compound & system & functional & remark & enthalpy relative to the separated reactants at 298 K [kJ mol⁻¹] \\
\hline
encounter complex for gas-phase conversion of HfHCl$_3$ and AlH$_3$ into HfH$_2$Cl$_2$ and AlH$_2$Cl by ligand exchange & 2S+1 = 1 & r2SCAN-D4//ωB97X-D3(BJ) & not checked against measurements & -161.6 \\